Calculated properties

crystal & system & theory & remark & thermochemical reaction threshold ΔE(0 K) [eV] \\
\hline
gas-phase dissociative ionization e⁻ + ZrCpH2 → ZrCpH⁺ + H + 2 e⁻ & - & r2SCAN-D4//ωB97X-D3(BJ) & not checked against measurements & 8.88 \\
dissociative (e,2e) reaction of gas-phase MoH2Cl2 leading to neutral MoHCl2 and the H⁺ ion & - & r2SCAN-D4//ωB97X-D3(BJ) & not checked against measurements & 16.17 \\
H-atom loss on electron ionization of gaseous B(O)H (products: BO⁺ + H + 2 e⁻) & - & PBE0-D3(BJ)//ωB97X-D3(BJ) & not checked against measurements & 17.86 \\
the gas-phase dissociative ionization e⁻ + SiCl(NMe2)3 → SiCl(NMe2)2 + NMe2⁺ + 2 e⁻ & - & B2GP-PLYP-D3(BJ)//ωB97X-D3(BJ) & not checked against measurements; a ground state's spin is unsure; the ion is taken intact, though it has a lower isomer & 13.00 \\
gas-phase dissociative ionization e⁻ + InH2(OEt) → InH(OEt)⁺ + H + 2 e⁻ & - & r2SCAN-D4//ωB97X-D3(BJ) & not checked against measurements & 9.66 \\
gas-phase ion-pair formation e⁻ + GeMeEt → GeMe⁺ + C2H5⁻ + e⁻ & - & PBE0-D3(BJ)//ωB97X-D3(BJ) & not checked against measurements & 9.88 \\
reaction WOS(g) + e⁻ → WO⁺(g) + S⁻(g) + e⁻ & - & PBE0-D3(BJ)//ωB97X-D3(BJ) & not checked against measurements; a ground state's spin is unsure & 10.62 \\
gas-phase ion-pair formation e⁻ + WCpH → WCp⁺ + H⁻ + e⁻ & - & ωB97M-V//ωB97X-D3(BJ) & not checked against measurements; a ground state's spin is unsure & 9.06 \\
gas-phase electron-impact dissociative ionization Ga(AsH3) + e⁻ → AsH3⁺ + Ga + 2e⁻ & - & PBE0-D3(BJ)//ωB97X-D3(BJ) & not checked against measurements & 9.95 \\
electron-impact ion-pair formation of Mo⁺ and I⁻ from gas-phase MoI & - & PBE0-D3(BJ)//ωB97X-D3(BJ) & not checked against measurements & 6.82 \\
gas-phase ion-pair process e⁻ + TaCl(OH) → TaCl⁺ + OH⁻ + e⁻ & - & PBE0-D3(BJ)//ωB97X-D3(BJ) & not checked against measurements; a ground state's spin is unsure & 11.40 \\
the gas-phase dissociative electron attachment e⁻ + Mo(iPrCp)H2 → MoH2 + iPrCp⁻ & - & ωB97M-V//ωB97X-D3(BJ) & not checked against measurements & 1.80 \\
the gas-phase dissociative electron attachment e⁻ + InMeCl → InCl + CH3⁻ & - & ωB97M-V//ωB97X-D3(BJ) & not checked against measurements & 0.55 \\
ionizing electron–CoO(OH) collision in the gas phase that yields the CoO cation, a neutral OH fragment and 2 free electrons & - & PBE0-D3(BJ)//ωB97X-D3(BJ) & not checked against measurements & 12.51 \\
the gas-phase dissociative electron attachment e⁻ + GeH2(NMe2)2 → GeH2(NMe2) + NMe2⁻ & - & r2SCAN-D4//ωB97X-D3(BJ) & not checked against measurements & 2.24 \\
gas-phase dissociative electron attachment e⁻ + AsMe2(iPr) → AsMe(iPr) + CH3⁻ & - & ωB97M-V//ωB97X-D3(BJ) & not checked against measurements & 2.73 \\
F atom elimination from AsHF upon gas-phase electron capture to leave the AsH⁻ anion & - & PBE0-D3(BJ)//ωB97X-D3(BJ) & not checked against measurements & 3.12 \\
the gas-phase dissociative electron attachment e⁻ + SbH2I → SbH2⁻ + I & - & B2GP-PLYP-D3(BJ)//ωB97X-D3(BJ) & not checked against measurements & 0.86 \\
the gas-phase dissociative electron attachment e⁻ + 2-C4F6 → CF3CC + CF3⁻ & parent molecule: hexafluoro-2-butyne & PBE0-D3(BJ)//ωB97X-D3(BJ) & not checked against measurements & 3.78 \\
electron-impact ion-pair formation from gas-phase W(CO)4(N2) producing W(CO)3(N2)⁻ and CO⁺ & - & r2SCAN-D4//ωB97X-D3(BJ) & not checked against measurements & 13.89 \\
the gas-phase dissociative electron attachment e⁻ + SnCl2Br → SnCl2 + Br⁻ & - & B2GP-PLYP-D3(BJ)//ωB97X-D3(BJ) & not checked against measurements & -1.95 \\
gas-phase dissociative electron attachment e⁻ + SiMe2(OMe)2 → SiMe(OMe)2 + CH3⁻ & - & PBE0-D3(BJ)//ωB97X-D3(BJ) & not checked against measurements & 3.99 \\
gas-phase dissociative electron attachment e⁻ + SiHEt → SiEt + H⁻ & - & CCSD(T)//ωB97X-D3(BJ) & not checked against measurements & 2.47 \\
dissociative (e,2e) reaction of gas-phase ReOF3 leading to neutral ReF3 and the O⁺ ion & - & r2SCAN-D4//ωB97X-D3(BJ) & not checked against measurements & 20.22 \\
gas-phase dissociative electron attachment e⁻ + Nb(NtBu)H → Nb(NtBu) + H⁻ & - & B2GP-PLYP-D3(BJ)//ωB97X-D3(BJ) & not checked against measurements & 2.30 \\
gas-phase ion-pair formation e⁻ + SiEtF2 → SiF2⁻ + C2H5⁺ + e⁻ & - & r2SCAN-D4//ωB97X-D3(BJ) & not checked against measurements & 9.53 \\
gas-phase ion-pair formation e⁻ + TaCl4(dmp) → TaCl4⁻ + dmp⁺ (rearranged) + e⁻ & dmp: 3-dimethylaminopropyl & PBE0-D3(BJ)//ωB97X-D3(BJ) & not checked against measurements; a ground state's spin is unsure & 6.37 \\
gas-phase dissociative ionization e⁻ + NiCl2(NCMe) → NiCl(NCMe) + Cl⁺ + 2 e⁻ & NCMe: acetonitrile & PBE0-D3(BJ)//ωB97X-D3(BJ) & not checked against measurements; the double hybrid and the other functionals disagree & 15.98 \\
the gas-phase ion-pair formation e⁻ + ZnEt(NEt2) → ZnEt⁻ + NEt2⁺ (rearranged) + e⁻ & - & B2GP-PLYP-D3(BJ)//ωB97X-D3(BJ) & not checked against measurements & 7.38 \\
the gas-phase dissociative ionization e⁻ + WCl2Br3 → WCl2Br2⁺ + Br + 2 e⁻ & - & r2SCAN-D4//ωB97X-D3(BJ) & not checked against measurements & 10.04 \\
gas-phase dissociative ionization e⁻ + Et2S2 → CH3CH2SS + C2H5⁺ + 2 e⁻ & parent molecule: diethyl disulfide & r2SCAN-D4//ωB97X-D3(BJ) & not checked against measurements & 10.43 \\
the gas-phase dissociative ionization e⁻ + c-C3F6 → C3F5 (SMILES F[C]1C(F)(F)C1(F)F) + F⁺ + 2 e⁻ & parent molecule: hexafluorocyclopropane & CCSD(T)//ωB97X-D3(BJ) & - & 22.32 \\